{"compound": "In-Ga-Zn oxide (amorphous, 2:1:3 metal atomic ratio)", "system": "O atom (bonded to 1 In, 1 Ga and 2 Zn; 3.70 Å from the defect) at an O vacancy holding two H (charge +2; as one H on metal and a hydroxyl; the missing O was bonded to 1 In and 3 Zn; nearest metals Zn at 1.7 Å, Zn at 2.2 Å, Zn at 2.2 Å, In at 2.5 Å and Zn at 3.0 Å)", "method": "DFT (r2SCAN)", "remark": "not checked against measurements; a learned potential made the glass; without the cell's charged background, about 0.2 eV higher per unit of positive charge; with the core hole its sign may differ", "O 1s binding energy shift in the initial-state approximation, relative to the O mean in the pristine film [eV]": 0.52, "initial-state O 1s core-level binding energy shift relative to the same atom in the defect-free structure [eV]": -0.14}
{"compound": "HfO2", "system": "primary knock-on oxygen atom, monoclinic baddeleyite structure, axes a < b < c, β = 99°, bonded to 4 Hf, 192-atom cell at 0 K, kicked along [1 0.07 0.37], 61° from pointing at a bonded neighbour, on a line that passes 0.9 Å from the O atom 2.8 Å ahead, one trajectory after a recoil of 27.1 eV", "method": "HSE06 on r2SCAN geometries", "remark": "not checked against measurements", "excess potential energy ΔE_pot over the pristine lattice at the trajectory's highest-energy snapshot [eV]": 20.20}
{"compound": "an isolated pair of neutral Ar and Au atoms", "system": "lowest electronic state found, relative to the separate atoms", "method": "scalar-relativistic r2SCAN", "remark": "not checked against measurements", "V(r = 0.7 Å) [eV]": 655.7, "V(r = 0.8 Å) [eV]": 392.2, "V(r = 0.9 Å) [eV]": 239.7, "V(r = 1 Å) [eV]": 150.8, "V(r = 1.1 Å) [eV]": 97.19, "V(r = 1.2 Å) [eV]": 63.53}
{"compound": "adsorbed MoO2Br2 + adsorbed H → adsorbed MoO2Br + adsorbed HBr on Si-terminated tetragonal MoSi2(112)", "method": "harmonic transition-state theory on optB88-vdW//rev-vdW-DF2", "remark": "the same calculation in rev-vdW-DF2 missed its lab check on barriers", "base-10 logarithm of the per-site forward rate constant in s⁻¹ at 200 °C and unit coverages": 0.6, "base-10 logarithm of the per-site forward rate constant in s⁻¹ at 300 °C and unit coverages": 2.9, "base-10 logarithm of the per-site forward rate constant in s⁻¹ at 400 °C and unit coverages": 4.5}
{"compound": "Langmuir–Hinshelwood step N2H4* + F* → NH2NH* + HF* on the (110) surface of Mo precovered with 7.1 F per nm²", "system": "lateral cell area: 1.12 nm²", "method": "r2SCAN+rVV10//rev-vdW-DF2", "remark": "the same calculation in rev-vdW-DF2 missed its lab check on clean surfaces' barriers; the layer rearranges into a higher form than its reference, and a lower one may exist; an adsorbed state may be short-lived", "reverse E_a relative to isolated adsorbed products [eV]": 0.24}
{"compound": "gas-phase reaction Zr(CH3O)(MeCp)2(CH3) → Zr(CH3O)(MeCp)2 + CH3", "method": "ωB97M(2)//PBE0-D3(BJ)", "remark": "not checked against measurements", "ΔH_r(T = 298 K) [kJ/mol]": 252.5}
{"compound": "the gas-phase dissociation Sn(allyl)Cl3 → Sn(allyl)Cl2 + Cl", "method": "B2GP-PLYP-D3(BJ)//ωB97X-D3(BJ)", "remark": "not checked against measurements", "0 K bond dissociation energy [eV]": 3.54}
{"compound": "Cl2 + In(OH)2(PH2)(H2O) → PH2Cl + InCl(OH)2(H2O) (in water)", "system": "1 mol dm⁻³ in pure water, undissociated forms, no explicit solvent", "method": "DLPNO-CCSD(T)/CBS//B3LYP-D4 plus ωB97M-V/SMD solvation", "remark": "checked against only a few measurements", "reaction free energy at 25 °C [kJ/mol]": -252.8}
{"compound": "H interstitial in amorphous In-Zn-O (In:Zn = 1:5)", "system": "charge +1, hydroxyl O bonded to Zn at 2.03 Å and In at 2.24 and 2.26 Å, next O at 1.58 Å from H", "method": "DFT (r2SCAN)", "remark": "a learned potential made the glass; this method's wavenumbers just missed their lab check", "O-H stretching frequency in the harmonic approximation [cm⁻¹]": 2790, "r(O–H) [Å]": 1.011, "Bader charge of H [e]": 0.61}
{"compound": "gaseous GaF(OCH3)2", "method": "r2SCAN+rVV10", "ΔE for 2 monomers → dimer, per dimer [eV]": -2.35}
{"compound": "In-Ga-Zn oxide (amorphous, 1:4:1 metal atomic ratio)", "system": "O atom (bonded to 1 In and 2 Ga at 1.82 to 2.14 Å), pristine structure from quench run 1", "method": "LAK on r2SCAN geometries", "remark": "such values missed their lab check; a learned potential made the glass", "oxygen-17 quadrupolar coupling C_Q [MHz]": 5.17}
{"compound": "interfacial Ni in the Mo(110)/Si3N4(0001) coincidence interface (beta polymorph of Si3N4)", "system": "solute replacing the most open Mo atom, one per 1.05 nm², 15:2 surface-cell coincidence, 19.5° rotation, strain on Si3N4 3.6% and 1.5%", "method": "DFT (r2SCAN)", "remark": "not checked against measurements; an idealized interface, with no sites tried inside the Si3N4", "energy of the segregated solute minus that of the solute on a substitutional site in bulk Mo [eV]": -0.71}
{"compound": "Zn,O-codoped wurtzite AlN with 2.08% of the cation sites occupied by Zn and 2.08% of the anion sites by O", "system": "fully relaxed Al47ZnN47O supercell, one special quasi-random structure", "method": "DFT (LDA)", "remark": "the same calculation in r2SCAN+rVV10 missed its lab check", "basal-plane high-frequency permittivity ε_∞,11, 3 ∥ c": 4.45, "electronic dielectric constant along [0001]": 4.67}
{"compound": "Zr(NEt2)4 adsorbed on bare Cu(111)", "system": "molecular adsorption, coverage 0.67 nm⁻²", "method": "r2SCAN+rVV10", "adsorbate charge state from Bader charge analysis (net charge, electron gain negative) [e]": 0.03, "work function change upon adsorption [eV]": -1.00}
{"compound": "the aqueous cleavage of the Si-N bond of Si(OH)3-NHSi(CH3)3 (a cluster model of SiCN) by acid hydrolysis with H3O⁺", "system": "3 further explicit waters, etchant at 1 mol/L, associative path", "method": "r2SCAN-D4/SMD//B3LYP-D4", "remark": "this method missed its lab check", "Gibbs energy change ΔG for forming the prereaction complex from the separated reactants at 25 °C [kJ/mol]": -1.9, "ΔG of the adduct intermediate with respect to the separate reactants at 25 °C [kJ/mol]": 11.5, "Gibbs energy change from the separated reactants to transition state 2 (Si–N bond scission accompanied by 2 hydrogen transfers) at 25 °C [kJ/mol]": 30.6, "ΔG(separated reactants → product complex) at 25 °C [kJ/mol]": -61.4}
{"compound": "B1-phase GaN with Er occupying 25% of cation sites", "system": "fully relaxed Ga36Er12N48 supercell, one special quasi-random structure", "method": "DFT-PBEsol", "remark": "the same calculation in r2SCAN+rVV10 missed its lab check", "energy above the wurtzite phase [meV per formula unit]": 494.4}
{"compound": "aqueous conversion of [Sc(NO3)(H2O)5]²⁺ (pentagonal bipyramidal, singlet, ligand bound by 2 O) to [Sc(NO3)(H2O)6]²⁺ (square antiprismatic, singlet, ligand bound by 2 O)", "system": "balanced by liquid water; ligand, in any protonation state: nitrate", "method": "PBE0-D3(BJ)/SMD//B3LYP-D4 with no outer waters", "remark": "not checked against measurements", "ΔG⦵ at 25 °C [kJ/mol]": 17.8}
{"compound": "4H-SiC", "system": "Hf incorporated on the C sublattice (HfC), 4H crystal, +2 charged defects at 1E20 cm^-3, Hf relaxes away from the C h-site, interstitial-like with an adjacent vacancy, no scattering by free electrons or holes, direction-averaged", "method": "HSE06 (partly with r2SCAN force constants) + T-matrix and Boltzmann transport", "remark": "the same calculation in r2SCAN missed its lab check on dopants that give free carriers; the defect's scattering is probably a little low; from a small supercell, whose images affect the defect strongly", "relative lowering of the 300 K lattice thermal conductivity [%]": 79, "1/κ_defective − 1/κ_pristine at 300 K [m K/kW]": 8.2}
{"compound": "WOCl4 on clean RuAl(110)", "system": "molecular adsorption, coverage 1.00 nm⁻²", "method": "r2SCAN+rVV10", "remark": "at best metastable, as a reacted form is lower in r2SCAN+rVV10", "surface deformation energy [eV]": 0.61, "ΔE_def of the adsorbate [eV]": 2.93, "interaction energy of the deformed adsorbate and surface [eV]": -7.06, "E_c^nl contribution to E_ads [eV]": -0.73, "change in zero-point energy upon adsorption [eV]": 0.00, "maximum adsorbate vibrational wavenumber (harmonic approximation) [cm⁻¹]": 714}
{"compound": "cubic diamond (C)", "system": "substitutional Y (YC), 1 × 10²⁰ cm⁻³ neutral defects, each with 1 unpaired spin", "method": "PBEsol (partly with r2SCAN force constants) + T-matrix and Boltzmann transport", "remark": "the same calculation in r2SCAN missed its lab check; leaves out scattering by the defect's spin or reorientation; from a small supercell, whose images affect the defect strongly; rough, as an atom is too loosely held to be harmonic; rough, as its distortion may be an artifact of one k-point", "lattice thermal conductivity at 300 K with defect scattering from the mass difference only [W/m·K]": 570, "LTC at 300 K with the defect modelled solely by changes in interatomic force constants [W/m·K]": 331}
{"compound": "NiSi(010) substrate with the MnP-type structure and a thin melt-quenched SiOCH coating", "system": "layer coverage 50 nm⁻², mean over 2 configurations, surface supercell area 114 Å²", "method": "LAK + Boltzmann transport", "remark": "the same calculation in r2SCAN missed its lab check on pure metals; a learned potential made the layer", "1 − p, with p the Fuchs specularity parameter (0 for specular reflection)": 0.846, "direction-averaged (ρ − ρ_bulk)·d per surface of a thick film [μΩ cm nm]": 18.40, "resistivity increase due to surface scattering times film thickness, per surface, for thick films carrying current along [100] [μΩ cm nm]": 14.35, "resistivity increase due to surface scattering times film thickness, per surface, for thick films carrying current along [001] [μΩ cm nm]": 22.46}
{"compound": "reaction Me-amd* → CH3CNCH3* + CH3N* on Si-terminated MnP-type RhSi(011) (axes b < a < c)", "system": "Me-amd: N,N'-dimethylacetamidinate", "method": "rev-vdW-DF2", "remark": "this method missed its lab check", "activation energy from the adsorbed reactant [eV]": 1.07}
{"compound": "gas-phase dissociative electron attachment e⁻ + BMe2(NHMe) → BMe2 + NHMe⁻", "method": "B2GP-PLYP-D3(BJ)//ωB97X-D3(BJ)", "remark": "not checked against measurements", "0 K thermochemical threshold energy [eV]": 5.16}
{"compound": "Cl-terminated Si(001)-(2×1) except at the reaction site", "system": "reaction H* + H* → H2(g) (recombinative desorption) at the two atoms of one dimer (Ge-H and Ge-H), lateral cell area of 2.36 nm²", "method": "HSE06-D3(BJ)//r2SCAN+rVV10", "remark": "r2SCAN+rVV10 missed its lab check on barriers", "reaction barrier [eV]": 2.29, "E_a,rev (from adsorbed products) [eV]": 0.90}
{"compound": "bare W(110)", "system": "bis(cyclopentadienyl)dimethylhafnium adsorbed on a full inhibitor layer of ethanol (bound by EtOH → C2H5O* + ½ H2; 6.7 per nm²), less one molecule per cell,, 1.48 nm² cell", "method": "rev-vdW-DF2//r2SCAN+rVV10", "remark": "not checked against measurements; the reference layer relaxed to a lower form", "E_ads of the molecule (negative = bound) [eV]": -0.56}
{"compound": "GaN", "space_group": "P6_3mc, #186", "system": "Ga-site Ge at a c-type TSD, [0001] Burgers vector, [0001] line, energetically preferred core among those found, defect–defect distance along the line 10.4 Å", "method": "DFT (r2SCAN)", "remark": "this method missed its lab check in Si", "E_b to the dislocation (E_b > 0 attractive), E_F − E_VBM = 1.02 eV [eV]": 0.79, "E_b to the dislocation (E_b > 0 attractive), E_F − E_VBM = 2.25 eV [eV]": 0.92}
{"compound": "H interstitial in amorphous In-Ga-O (In:Ga = 2:1)", "system": "averaged over samples, E_F at the CBM, relative to ½H2", "method": "hybrid DFT (HSE06)", "remark": "a learned potential made the glass; not checked against measurements", "formation energy of the energetically most favourable site, charge +1 [eV]": -1.30, "most-stable-site formation energy (charge -1, only hydridic H counted at -1) [eV]": 0.95}
{"compound": "polar Pca2₁ phase of ZrO2 with 6.25 cat.% Ti", "system": "biaxially strained (+3%) (111) film, single Zr30Ti2O64 SQS, coherent polarization reversal through the tetragonal structure", "method": "r2SCAN+rVV10", "remark": "the polar phase is strongly distorted", "volume per cation site at the transition state [Å³]": 34.59, "theoretical bandgap (at the transition state) [eV]": 3.43}
{"compound": "Pca2_1 ZrO2:(La,Ce) with 6.25% La and 3.12% Ce on the cation sublattice and 1.56% charge-compensating V_O on the O sublattice", "system": "unstressed, a single quasi-random Zr29La2CeO63 supercell, uniform P reversal in which polar and spacer layers trade places", "method": "DFT (LDA)", "remark": "the same calculation in r2SCAN+rVV10 missed its lab check; real films switch at far lower fields", "forward-switching intrinsic E_c, from the steepest gradient of the energy–polarization path [MV/cm]": 6.6, "intrinsic switching field from the maximum slope of the energy path, backward [MV/cm]": 4.1}
{"compound": "neutral Ag atom interacting with a neutral Ba atom in vacuum", "system": "lowest electronic state found, unrestricted calculation", "method": "scalar-relativistic r2SCAN", "net number of unpaired spins at a separation of 2.6 Å": 1}
{"compound": "complexation equilibrium [Co(H2O)6]²⁺ + C3H3N2⁻ ⇌ [Co(C3H4N2)(OH)(H2O)4]⁺ + H2O in water", "system": "ligand, in any protonation state: pyrazole", "method": "PBE0-D3(BJ)/SMD//B3LYP-D4 with no outer waters", "remark": "the same calculation in ωB97M-V/SMD missed its lab check; the method's mean absolute error on like measurements is 8.8 log units", "log10 of the stability constant at 25 °C": 13.5}
{"compound": "InGaZnO4", "space_group": "P2/m, #10", "system": "vanadium incorporated on the Ga sublattice, cation-ordered structure, total magnetic moment 0 μB for q = +2 and 1 μB for q = +1", "method": "HISS", "remark": "such values missed their lab check", "vertical photoluminescence energy for electron capture at charge +2 [eV]": 1.11, "vertical electron photoionization energy of the defect in charge state +1 [eV]": 3.72, "E_em^vert (h⁺ capture, initial q = +1) [eV]": 0.32, "E_abs for hole photoemission to the valence band from q = +2 (vertical) [eV]": 2.93}